Simulation summary

dried amorphous SiO₂ surface exposing strained Si sites (free OH density 1.4 nm⁻²), reaction MoOCl4 → MoOCl2* + Cl* + Cl* (in which further bonds part too, opening one of the surface's Si-O bonds), 1.45 nm² cell, gas at 10 Pa by transition-state theory on rev-vdW-DF2//r2SCAN+rVV10 (remark: this method missed its lab check on sticking probabilities; a lower path may exist; one patch of a glass that a learned potential made; other bonds change too; the slab has a lower form; with estimated vibrations) -> log10 of the net turnover frequency in s⁻¹ at 150 °C, neglecting competing reactions 4.2, log10 of the net turnover frequency in s⁻¹ at 250 °C, neglecting competing reactions 4.0, log10 of the net turnover frequency in s⁻¹ at 350 °C, neglecting competing reactions 3.7, log10 of the net turnover frequency in s⁻¹ at 450 °C, neglecting competing reactions 3.2